DFT results

* V8O (P4_2/mnm, no. 136): r2SCAN bulk modulus K 211 GPa
* 2H-PbI2: an optimally tuned hybrid with spin-orbit coupling calculated band gap Eg 2.56 eV [observed: band gap = 2.3 eV (hexagonal, 300 K, direct)]
* Ba2BiTaN2 (P2_1/m, no. 11), treated as non-magnetic: r²SCAN+rVV10 shear modulus 26 GPa, Young's modulus 65 GPa
* RbGaH2 (Cmcm): a learned potential, harmonic, on a structure that the potential relaxed and DFT didn't lowest Γ-point optical phonon frequency from a machine-learned potential (negative if imaginary) 73 cm⁻¹, highest zone-centre mode wavenumber from an ML force field neglecting LO/TO splitting 1634 cm⁻¹, lowest cell-doubling zone-boundary phonon frequency (MLIP, imaginary modes shown as negative) 28 cm⁻¹, largest imaginary phonon frequency from a machine-learning potential (given as negative, 0 if none) 0 cm⁻¹, maximum phonon frequency (machine-learning potential) 1638 cm⁻¹, average phonon frequency from a machine-learning interatomic potential 530 cm⁻¹
* CsTbZnSe3 (Cmcm, no. 63): r²SCAN+rVV10 (remark: 4f moments left out) magnetization M 0.00 Bohr magnetons per atom
* Ag2Pb3Se4 (R-3m): r²SCAN+rVV10 cell volume per atom 26.3 Å³/atom
* Sc2NiB6 (P2/m, no. 10): PBE bulk modulus K 202 GPa
* Sr3In (Fm-3m, no. 225): r2SCAN density 3.92 g/cm^3, cohesive energy of the solid 2.13 eV per atom, density of states at the Fermi level 0.68 per eV per atom
* CuZr4Se4 (P-43m, no. 215): PBE cell volume per atom 20.3 Å³/atom
* Sr2Sb (I4/mmm): r2SCAN magnetization M 0.00 Bohr magnetons per atom
* CoMnO2(OH)2 (Fdd2): r²SCAN+U maximum local magnetic moment 2.65 μ_B, net magnetization 0.00 T, magnetic energy difference ΔE = E_other − EFM (lowest-energy other order) -2 meV per magnetic atom
* TlBa2O3Br (P4/nmm, no. 129): G0W0 from r²SCAN (with r²SCAN's spin-orbit coupling added) minimum vertical band gap from one-shot GW with spin-orbit coupling 2.35 eV, calculated Eg,dir − Eg (G0W0+SOC) 1.21 eV
* WIrB (Pnma, no. 62): PBE density 17.52 g/cm^3, energy above the convex hull of competing phases 127 meV atom⁻¹, cohesive energy of the solid 7.56 eV per atom, density of states at the Fermi level 0.31 per eV per atom
* Y2Mn3IrSi4 (C2/m, no. 12): PBE density 6.75 g/cm^3, energy above the convex hull of competing phases 8 meV atom⁻¹, cohesive energy of the solid 5.30 eV per atom, density of states at the Fermi level 0.53 per eV per atom
* NiTe2 (Pa-3): r²SCAN+rVV10 εd of occupied Ni states -2.37 eV
* Mg3ScN3 (R-3, no. 148): r2SCAN cell volume per atom 12.2 Å³/atom